First-principles data

gaseous ReCl4⁺, triplet, cation of: rhenium tetrachloride
functional: ωB97X-D3(BJ)
Re Hirshfeld charge: 0.60 e
partial charge per Cl atom (Hirshfeld): 0.10 e
Re Hirshfeld spin population: 1.32
Hirshfeld Nα − Nβ for each Cl atom: 0.17

transfer of one O atom from adsorbed cyclo[CH(O)CHCHCHCHCH] to the Ru(10-15) surface to leave adsorbed C6H6
functional: rev-vdW-DF2
remark: this method missed its lab check
activation energy from the adsorbed reactant: 0.53 eV

amorphous indium gallium zinc oxide with an atomic ratio of In:Ga:Zn = 4:1:1, In atom (bonded to 5 O; to 6 O without the defect; 2.35 Å from the defect) at an O vacancy holding one H (charge +1; as H on metal; the missing O was bonded to 3 In and 1 Zn; nearest metals Zn at 1.9 Å, In at 2.1 Å, In at 2.2 Å, In at 2.4 Å and In at 3.6 Å)
functional: HSE06 on r2SCAN geometries
remark: such values missed their lab check, which had only other elements; a learned potential made the glass; the sign means little, as η is near 1
¹¹⁵In quadrupolar coupling constant C_Q: -199 MHz

Al(CH3)F adsorbed on Mo(110)
functional: RPBE//rev-vdW-DF2
remark: the same calculation in rev-vdW-DF2 missed its lab check; some starts fell apart, so it may be short-lived
formation energy w.r.t. Al(s) + CH4(g) + HF(g) + H2(g): -1.49 eV

methylated amorphous SiO2 (a model of SiOCH), with 2.8 Si-CH3 and 1.4 OH per nm², reaction O-[C10H23Si]* + Ru(EtCp)2 → O-Ru(EtCp)* + [C10H23Si]EtCp (Ru(EtCp)2 = bis(ethylcyclopentadienyl)ruthenium) at a full inhibitor layer of (dimethylamino)dimethyl(octyl)silane (bound by SiMe2(nOct)(NMe2) + H* → SiC10H23* + C2H7N; 0.7 per nm²), 1.45 nm² cell
functional: r2SCAN+rVV10
remark: not checked against measurements; one patch of a glass that a learned potential made; the slab may have a lower form
reaction energy with the products still adsorbed, referenced to the separated reactants: 2.95 eV
ΔE_rxn (separated reactants → separated products): 3.83 eV

Rh2Ga9 [Pc], r2SCAN cell and atomic positions, with c > a > b
functional: r2SCAN with spin–orbit coupling + Boltzmann transport with a constant mean free path
remark: not checked against measurements
three-axis average of the transverse orbital MR at a field-mean free path product of 100 T nm: 3.2 %
three-axis average of the transverse orbital MR at a field-mean free path product of 1000 T nm: 67 %
orbital LMR at B × MFP = 100 T nm (mean of three axes): 1.4 %
orbital LMR at B × MFP = 1000 T nm (mean of three axes): 25 %

bare (100) face of TiN, reaction [C4H9O3P]H* + RuO4 → [C4H9O3P]ORuO2(OH)* at a full inhibitor layer of butylphosphonic acid (bound by BuPO3H2 → PC4H10O3* + ½ H2; 5.6 per nm²), simulation cell cross-section 1.78 nm²
functional: rev-vdW-DF2//r2SCAN+rVV10
remark: not checked against measurements; an unconfirmed saddle; its electronic state is in doubt; the adsorbed precursor is ionized, so this holds only at about one per cell
activation energy from the adsorbed state: 1.41 eV

symmetric [1-10] tilt grain boundary on the (112) plane of C11b MoSi2 containing Ag in place of Mo, 2.44 solutes per nm² of boundary
functional: PBEsol + Landauer transport
remark: the same calculation in r2SCAN missed its lab check on pure metals' clean boundaries; the functionals differ widely on the added resistance; may not be converged; sensitive to the cell, as the crystal has few channels
solute-induced increase in specific grain boundary resistance: -3.5 fΩ m²
specific resistance: 10.2 fΩ m²
mean reflection coefficient for electrons: 59.6 %
area-normalized Landauer conductance: 0.05837 ×10¹⁵ S/m²

gaseous tetrakis(trifluorophosphine)nickel (Ni(PF3)4), Ni atom (bonded to 4 P), molecule in vacuo
functional: RPBE ΔSCF on r2SCAN+rVV10 geometries
remark: its lab check passed, but lacked some of these elements; its calibration, in a metal, may not carry over; less sure for a transition metal in a compound
Ni 2p3/2 BE (vs. E_vac, one-point calibration to experiment): 861.73 eV

rutile TiO2 with 1 Ti replaced by Be and 1 oxygen vacancy in a supercell of 16 formula units, lowest in energy of the arrangements tried, cell shape and volume relaxed, space group P1
functional: r2SCAN+rVV10
remark: not checked against measurements; the rutile cell is partly reconstructed; the rutile cell can't hold a distortion that may lower it
average bond length dav of Ti: 1.937 angstrom
shortest Ti–X bond (X = any bonded atom): 1.754 angstrom
CN_eff(Ti): 5.6
maximum titanium offset with respect to its site in the ideal structure: 0.34 angstrom
average bond length dav of Be: 1.640 angstrom
shortest Be–X bond (X = any bonded atom): 1.592 angstrom

amorphous form of InGaZnO4, O atom (bonded to 1 Ga and 2 Zn at 1.83 to 1.98 Å), quenched sample no. 7, free of defects
functional: LAK on r2SCAN geometries
remark: such values missed their lab check; a learned potential made the glass
¹⁷O quadrupole coupling C_Q (eQV_zz/h): 2.43 MHz

the reaction (CH3)3CNH* → (CH3)3CN* + H* on Si-terminated Mo3Si(110)
functional: harmonic transition-state theory on RPBE//rev-vdW-DF2
200 °C forward rate constant, log10(k/s⁻¹): 0.5
300 °C forward rate constant, log10(k/s⁻¹): 2.8
400 °C forward rate constant, log10(k/s⁻¹): 4.3
log10 of the reverse rate coefficient in s⁻¹ per surface site at 300 °C, for unit coverages of the reacting species: 5.7

free-standing (011) slab of polar orthorhombic (Pca21) ZrO2 with 8 cation layers, polar along c, added Cl⁻/H⁺ ion pairs at 1 per 38 Å² cell, anion on the positive face and cation on the negative
functional: r2SCAN+rVV10
remark: not checked against measurements
effective coordination number in cation layer 1, counted from the positively polarized surface: 5.5
effective coordination number in cation layer 2, counted from the positively polarized surface: 6.5
effective coordination number in cation layer 3, counted from the positively polarized surface: 6.8
effective coordination number in cation layer 4, counted from the positively polarized surface: 6.7
effective coordination number in cation layer 5, counted from the positively polarized surface: 6.7
effective coordination number in cation layer 6, counted from the positively polarized surface: 6.7

gas-phase dissociative ionization e⁻ + CoCp(C2H4)2 → Co(C2H4)2⁺ + Cp + 2 e⁻
functional: B2GP-PLYP-D3(BJ)//ωB97X-D3(BJ)
remark: not checked against measurements
0 K thermochemical threshold energy: 9.83 eV

Ir(CH2CHCH2)(CO)3 + HCOOH → Ir(HCOO)(CO)3 + CH3CHCH2 (gas-phase protonolysis)
functional: ωB97M-V//ωB97X-D3(BJ)
Eckart tunnelling factor κ at 100 °C for the highest TS: 2.5
Eckart tunnelling factor κ at 200 °C for the highest TS: 1.7
Eckart tunnelling factor κ at 300 °C for the highest TS: 1.4
Eckart tunnelling factor κ at 400 °C for the highest TS: 1.3

the gas-phase dissociative electron attachment e⁻ + CClI3 → CI3⁻ + Cl
functional: r2SCAN-D4//ωB97X-D3(BJ)
remark: not checked against measurements
0 K thermochemical threshold energy: 0.19 eV

H3PO4 attack on an InCl2(H2O)-SbH2 cluster representing InSb with In–Sb bond rupture in aqueous medium, 3 extra explicit H2O, [etchant] = 1 M, incoming ligand coordinates to the metal first
functional: ωB97M-V/SMD//B3LYP-D4
remark: this method missed its lab check; the metal has fewer neighbors than in many solids, so may react far more easily than its film; the metal may hold too few waters; ωB97M-V's barriers on metals are below measured ones
effective activation Gibbs energy at 25 °C (maximum rise above the lowest preceding minimum, reactants included): 100.0 kJ mol⁻¹
log10 of the Eyring rate constant per bond (s⁻¹) at 25 °C and 1 M etchant: -4.7

β-Si3N4(0001) with 6.0 OH and 6.0 NH per nm², Hf atom (in C8H25HfN4; bonded to 4 N, and to O of the surface) of reacted Hf(NMe2)4 (turned into C8H25HfN4 (with H from the slab, on O)), coverage 0.67 per nm²
functional: r2SCAN ΔSCF on r2SCAN+rVV10 geometries
remark: not checked against measurements; the surface is metastable, as it has a lower form; other products may be lower; less sure for a transition metal in a compound
ΔEb(Hf 4f7/2) with respect to Hf with 4 N nearest neighbors in gaseous Hf[N(CH3)2]4: 0.46 eV
initial-state part of the Hf 4f7/2 shift (relative to Hf bonded to 4 N in gaseous Hf(NMe2)4): 1.25 eV
final-state (screening) part of the Hf 4f7/2 shift (relative to Hf bonded to 4 N in gaseous Hf(NMe2)4): -0.79 eV

gas-phase dissociative electron attachment e⁻ + AlMe(OiPr) → AlMe + OiPr⁻
functional: CCSD(T)//ωB97X-D3(BJ)
remark: not checked against measurements
0 K thermochemical threshold energy: 1.63 eV

diplatinum silicide [I4/mmm], off-center C_Si
functional: RPBE + defect scattering theory
remark: not checked against measurements; may not be converged with the cell's size; spin-orbit coupling would change it
orientationally averaged specific residual resistivity (dilute limit): 6.22 μΩ cm per at.%

breakup of free MoCl3(NH2)⁺ into the NH2⁺ fragment ion and its neutral partner MoCl3
functional: ωB97M-V//ωB97X-D3(BJ)
remark: not checked against measurements
fragmentation energy at 0 K: 5.97 eV

V_O in a-In-Ga-Zn-O (In:Ga:Zn = 2:1:2), number of atoms: 161, sample index: 1
functional: r2SCAN + transition-state theory
remark: a learned potential made the glass; not checked against measurements; corrected for the glass's own relaxation
log10 of the defect diffusivity in cm²/s, charge +2, 100 °C: -18.4
log10 of the defect diffusivity in cm²/s, charge +2, 200 °C: -15.1
log10 of the defect diffusivity in cm²/s, charge +2, 300 °C: -12.9
log10 of the defect diffusivity in cm²/s, charge +2, 400 °C: -11.4

initially bare Si(111), with adatoms and rest atoms (2×2), after adsorbing 15.6 H per nm², removal of one surface atom as SiH3(g), 1.53 nm² cell
functional: r2SCAN+rVV10
remark: not checked against measurements; a rebuilt layer, which a real surface needn't reach; an upper bound
lowest removal energy found among the sites, with any ligands supplied by the surface: 2.80 eV

P substitutional at the Se site of freestanding single-layer 2H-MoSe2
functional: r2SCAN+rVV10
remark: a lower bound, as the guest's own compounds aren't counted; not checked against measurements
E_form (neutral), Mo-rich, P from black P: 0.49 eV
E_form (neutral), Se-rich, P from black P: 1.52 eV